First-principles data

* YSc2AsTe3 (P21/m), (001) surface: r²SCAN (remark: on (001), O next to Sc, H to Te and Y) Ea(H2O* dissociation, r2SCAN) 0.82 eV
* Hf2Ni3Si (P63/mmc, no. 194), (10-12) surface plane: r²SCAN (remark: on (10−12), O next to Hf, H to Hf and Ni) Ea(H2O* dissociation, r2SCAN) 0.20 eV, energy of dissociatively adsorbed H2O with adjacent fragments, using the r²SCAN functional -2.96 eV, r2SCAN saddle-point energy for H2O dissociation -0.953 eV
* Fe7Ni (Im-3m, no. 229), (100) surface plane: r²SCAN (remark: on the Fe3Ni side of (100), O next to Fe, H to Ni) Ea(H2O* dissociation, r2SCAN) 0.43 eV, r2SCAN saddle-point energy for H2O dissociation -0.159 eV
* NiMn2N2 (I4/mmm, no. 139), (110) surface plane: r²SCAN (remark: on (110), O next to Mn, H to Mn and N) Ea(H2O* dissociation, r2SCAN) 0.50 eV, r2SCAN saddle-point energy for H2O dissociation -0.065 eV